First-principles data

According to r2SCAN meta-GGA, Ga-site-doped GaN (P63mc, [Hg]/([Hg]+[Ga]) = 2.78%, N_Hg = 1.2×10²¹ cm⁻³) (host at its undoped r2SCAN lattice constants, with an ordered array of neutral impurities) (remark: not checked against measurements) has a mean linear lattice strain if the cell were freed of 0.394 %, a lattice strain along c if the cell were freed of 0.589 %, a lattice strain perpendicular to c if the cell were freed of 0.297 %, a linear lattice strain per dopant density of 3.23 Å³ and a theoretical change in the band gap from the dopants' lattice strain alone of -0.089 eV.